First-principles data

## ordered Hf0.5Ti0.5SeTe, two-dimensional crystal, in-plane εxx = εyy = +1%
DFT (PBEsol) results
E_strain: 1.642 meV/atom
mean normal membrane stress (tension positive): 0.649 N/m

## trigonal ordered ZnS0.5Se0.5 (P3m1), (0001)-plane biaxial strain: +3%, cell clamped out of plane
Stillinger-Weber (force field) results
E_strain: 20.81 meV/atom
mean in-plane stress (negative in compression): 4.965 GPa

## rhombohedral Sb2S3 (R-3m), (0001)-plane biaxial strain: -1.5%, cell clamped out of plane
PBE+D3(BJ) results
E_strain: 4.474 meV/atom
mean in-plane stress (negative in compression): -2.082 GPa

## 4H-SiC (P63mc), +1.6% uniaxial strain along [1-100]
GFN1-xTB (tight binding) results
E_strain: 3.128 meV/atom
uniaxial stress σ (positive in tension): 5.543 GPa

## rhombohedral copper oxide (Cu2O) (R-3m), uniaxial strain ∥ [1-100]: +2.4%, transverse dimensions constant
DFT (PBEsol) results
remark: doubtful
E_strain: 3.172 meV/atom

## monoclinic ordered CdScIn0.5Ga0.5O4 (C2/m), -3% isotropic strain within the (010) plane
PET-OMat-S (machine-learned potential) results
E_strain: 17.68 meV/atom
mean in-plane stress (negative in compression): -6.957 GPa

## CuCo2CrO4 (C2/m), +1% biaxial strain in the (001) plane
PET-OMat-S (machine-learned potential) results
E_strain: 1.798 meV/atom
mean in-plane stress (negative in compression): 2.863 GPa

## hexagonal magnesium palladium oxide (Mg2Pd3O8) (P6_3mc), under +3.38% shear between [1-100] and [0001]
PET-OMAD-S (machine-learned potential) results
E_strain: 1.640 meV/atom
shear stress σs: 1.422 GPa

## NbBi (I41md), +1.6% biaxial strain in the (001) plane
PW91 results
E_strain: 6.913 meV/atom
mean in-plane stress (negative in compression): 3.010 GPa

## rhombohedral ordered Ga0.5Al0.5As0.5Sb0.5 (R3m), uniaxially strained by -1% along [0001]
PET-OMat-S (machine-learned potential) results
E_strain: 0.813 meV/atom
uniaxial stress σ (positive in tension): -0.998 GPa

## tetragonal ordered Ge0.2Si0.8C (I-4m2), +2.4% isotropic strain within the (001) plane
DFT-LDA results
E_strain: 15.29 meV/atom
mean in-plane stress (negative in compression): 9.475 GPa

## NaLiNb2O6 (R3), -0.5% biaxial strain in the (10-10) plane
PET-OMAD-S (machine-learned potential) results
E_strain: 0.375 meV/atom
mean in-plane stress (negative in compression): -1.073 GPa

## NbPtS4, sheet, +4.8% biaxial strain in its plane
DFT (PBE) results
E_strain: 35.39 meV/atom
mean normal membrane stress (tension positive): 3.093 N/m

## LaYAl2O6 (R32), +2.4% uniaxial strain along [11-20]
PET-MAD-S 1.6+D3(BJ) (machine-learned potential) results
remark: doubtful: the cells may differ in a second way, such as a distortion that only some of them made, so their differences needn't come from the stated change
E_strain: 3.799 meV/atom

## orthorhombic ordered Sn0.25Ge0.5Si0.25O2 (Pmmm), +0.75% isotropic strain within the (001) plane
MACE-MPA-0 (machine-learned potential) results
E_strain: 2.166 meV/atom
mean in-plane stress (negative in compression): 4.543 GPa

## monoclinic ordered Sc0.5Al0.5BN2 (Pm), uniaxial strain ∥ [001]: -3%, transverse dimensions constant
SevenNet-0 (machine-learned potential) results
E_strain: 10.38 meV/atom
uniaxial stress σ (positive in tension): -13.12 GPa

## NbW3 (P4/mmm), +1.5% shear strain between [100] and [001]
PET-OMAD-S (machine-learned potential) results
E_strain: 1.084 meV/atom
shear stress σs: 1.445 GPa

## LaFeSi (P4/nmm), -1.5% uniaxial strain along [001]
SevenNet-0 (machine-learned potential) results
E_strain: 0.633 meV/atom
uniaxial stress σ (positive in tension): -0.688 GPa

## cubic double perovskite ScPb2SbO6, -1.5% isotropic strain within the (111) plane
DFT (PBE) results
remark: doubtful: the cells may differ in a second way, such as a distortion that only some of them made, so their differences needn't come from the stated change
E_strain: 3.969 meV/atom
mean in-plane stress (negative in compression): -4.071 GPa

## B2 IrAl (Pm-3m), uniaxial strain ∥ [111]: -3%, transverse dimensions constant
DFT-LDA results
E_strain: 18.56 meV/atom
uniaxial stress σ (positive in tension): -15.65 GPa

## monoclinic NbW3S7Se (Pm), -1% isotropic strain within the (001) plane
DFT-LDA results
E_strain: 3.260 meV/atom
mean in-plane stress (negative in compression): -3.103 GPa

## rhombohedral ordered AlP0.5Sb0.5 (R3m), -1.6% isotropic strain within the (0001) plane
PET-MAD-S 1.6 (machine-learned potential) results
E_strain: 5.369 meV/atom
mean in-plane stress (negative in compression): -2.198 GPa

## orthorhombic intermetallic PdNi6 (Immm), -0.8% isotropic strain within the (010) plane
PET-OMat-S (machine-learned potential) results
E_strain: 0.928 meV/atom
mean in-plane stress (negative in compression): -1.674 GPa

## tetragonal ordered Hf0.5Zr0.5O2 (P-4m2), uniaxially strained by +1.6% along [110]
PET-OMat-S+D3(BJ) (machine-learned potential) results
E_strain: 3.724 meV/atom
uniaxial stress σ (positive in tension): 6.688 GPa